crystal; space group; method; result
CaBe2Ge2-type ThCo2P2; -; r2SCAN meta-GGA; "average Th Bader charge 1.85 e; average Co Bader charge -0.10 e; average P Bader charge -0.82 e"
tetragonal Sc4Zr5; I4/mmm, #139; r2SCAN meta-GGA; "average Sc Bader charge 0.97 e; average Zr Bader charge -0.77 e"
Sc3Pd2Al3; P-62m; r2SCAN meta-GGA; "Sc 3d PDOS per atom integrated over occupied states 1.8; mean energy of the filled scandium 3d states measured from the Fermi level -2.17 eV; Pd 4d PDOS per atom integrated over occupied states 9.3; mean energy of the filled palladium 4d states measured from the Fermi level -3.94 eV; Al 3p PDOS per atom integrated over occupied states 2.4; mean energy of the filled aluminum 3p states measured from the Fermi level -2.54 eV"
tetragonal SrTiIr; P4/nmm, #129; r2SCAN meta-GGA; "reflectivity at 450 nm 42 %; reflectivity at 550 nm 38 %; reflectivity at 633 nm 49 %; reflectivity at 650 nm 49 %"